{"compound": "Ge4Sn2STe5", "space_group": "P3m1", "method": "MACE-MPA-0 (machine-learned potential)", "bulk modulus K [GPa]": 29}
{"compound": "ScInCl6", "space_group": "C2", "method": "PET-OMat-S+D3(BJ) (machine-learned potential)", "volume [Å^3/atom]": 26.4}
{"compound": "RhNiCuAl", "space_group": "Pmmm", "method": "PBEsol", "density of states within about 0.2 eV of the Fermi energy [states/eV per atom]": 0.419, "avg. Fermi velocity vF [10⁵ m/s]": 3.483}
{"compound": "Ni2MgO3", "space_group": "C2/m", "method": "optPBE-vdW", "remark": "doubtful", "maximum local spin moment [μ_B]": 1.465}
{"compound": "Ga4BN2As3", "space_group": "R3m", "method": "PBEsol", "volume [Å^3/atom]": 16.8}
{"compound": "CoRu2MgC", "space_group": "P4/mmm", "method": "MS-B86bl", "formation enthalpy [eV atom⁻¹]": 0.07}
{"compound": "Mo2ZrSe2Te4", "space_group": "P3m1", "method": "HSE06", "calculated VBM–CBM gap [eV]": 0.00}
{"compound": "BaCuO6I", "space_group": "P312", "method": "WC", "density of states within about 0.4 eV of the Fermi energy [states/eV per atom]": 0.547}
{"compound": "MgSnPbSe3", "space_group": "Imm2", "method": "PBEsol", "volume [Å^3/atom]": 25.3}
{"compound": "Al4Ag3LiBa2", "space_group": "P-4m2", "method": "PBEsol+D3(BJ)", "density of states within about 0.2 eV of the Fermi energy [states/eV per atom]": 0.643}
{"compound": "Zn2SiO4", "space_group": "I4/mmm", "observed": "Zn2SiO4 (willemite, R-3): band gap 5.4 eV", "method": "B3LYP", "calculated VBM–CBM gap [eV]": 3.57}
{"compound": "ordered Ta0.5Nb0.5Zn3", "space_group": "P4/mmm", "method": "r²SCAN+rVV10", "formation enthalpy [eV atom⁻¹]": -0.15}
{"compound": "FeTl2BiO6", "space_group": "R3", "method": "LDA", "remark": "not the ground state; doubtful: it includes the strain energy of another functional's geometry", "formation enthalpy [eV atom⁻¹]": -1.11}
{"compound": "SnNiPt2", "space_group": "P4/mmm", "method": "GAM", "remark": "without LO-TO splitting", "highest optical phonon frequency at Γ [cm-1]": 209}
{"compound": "MnLaSbO6", "space_group": "P312", "system": "+2% biaxial strain in the (0001) plane, other dimensions held", "method": "r²SCAN+rVV10", "maximum local spin moment [μ_B]": 2.683, "local orbital moment on the most magnetic species [μ_B]": -0.019, "E_strained − E_unstrained [meV atom⁻¹]": 12.94, "average in-plane stress (tensile positive) [GPa]": 7.599}
{"compound": "ordered MnP0.25As0.75", "space_group": "Pm", "method": "HSE06", "density of states within about 0.2 eV of the Fermi energy [states/eV per atom]": 0.409, "spin polarisation of the electronic states near the Fermi level [%]": -23.21, "maximum local spin moment [μ_B]": 3.196}
{"compound": "Ni3P", "space_group": "I-4", "system": "+2.4% uniaxial strain along [001]", "method": "r²SCAN", "density of states within about 0.4 eV of the Fermi energy [states/eV per atom]": 0.614, "E_strained − E_unstrained [meV atom⁻¹]": 2.499, "axial stress under uniaxial loading (tensile positive) [GPa]": 3.285}
{"compound": "Hf5C4O", "space_group": "Immm", "method": "HISS", "calculated VBM–CBM gap [eV]": 0.00}
{"compound": "B8N2AsP3Sb2", "space_group": "C2", "method": "r²SCAN", "calculated VBM–CBM gap [eV]": 1.54}
{"compound": "InGdS2", "space_group": "R-3m", "method": "MACE-MPA-0 (machine-learned potential)", "volume [Å^3/atom]": 26.9}
{"compound": "Mg4Mo3WN8", "space_group": "Imm2", "system": "-3% biaxial strain in the (001) plane", "method": "HSE06", "calculated VBM–CBM gap [eV]": 1.11}
{"compound": "Ge5Si8C", "space_group": "R3m", "method": "SevenNet-0 (machine-learned potential)", "frequency of the lowest Γ-point optical mode (negative values denote imaginary frequencies) [cm-1]": 44.99}
{"compound": "InNi2", "space_group": "Fd-3m", "method": "HSE06", "calculated VBM–CBM gap [eV]": 0.00}
{"compound": "Pd4Mn3", "space_group": "C2/m", "method": "PET-OMat-S (machine-learned potential)", "remark": "not the ground state; without LO-TO splitting", "highest optical phonon frequency at Γ [cm-1]": 222}
{"compound": "GaScAg4B2S8", "space_group": "C2", "method": "AM05", "remark": "doubtful", "effective mass of electrons [m_0]": 1.74}
{"compound": "B8 MgTe", "system": "-0.5% uniaxial strain along [1-100]", "observed": "unstrained MgTe (phase not stated): band gap 3.49 eV", "method": "HSE06", "calculated VBM–CBM gap [eV]": 1.47}
{"compound": "L12 Pd3Fe", "method": "LDA", "volume [Å^3/atom]": 13.6}
{"compound": "Sn2ZrHfS8", "space_group": "C2/m", "method": "r²SCAN", "effective mass of electrons [m_0]": 0.25}
{"compound": "Ni2Pd2PtFe2", "space_group": "C2/m", "method": "MACE-MPA-0 (machine-learned potential)", "formation enthalpy [eV atom⁻¹]": -0.09}
{"compound": "Cu4Ni5Co", "space_group": "P4/mmm", "system": "-2.4% uniaxial strain along [100]", "method": "MS1", "remark": "doubtful: the average over energy may be far from the value at the Fermi level itself, and can even change the other way", "density of states within about 0.2 eV of the Fermi energy [states/eV per atom]": 0.642}
{"compound": "InB3N4", "space_group": "Cm", "method": "r²SCAN", "cell length a [Å]": 6.628, "lattice parameter b [Å]": 2.632, "lattice parameter c [Å]": 9.629, "mass density [g cm⁻³]": 4.113, "mean nearest-neighbour distance [Å]": 1.539, "interaxial angle β in the conventional cell [°]": 102.3}
{"compound": "L21 SnCuNi2", "system": "-2% biaxial strain in the (111) plane", "method": "r²SCAN", "density of states within about 0.2 eV of the Fermi energy [states/eV per atom]": 0.502, "avg. Fermi velocity vF [10⁵ m/s]": 6.581, "E_strained − E_unstrained [meV atom⁻¹]": 10.81, "average in-plane stress (tensile positive) [GPa]": -6.873}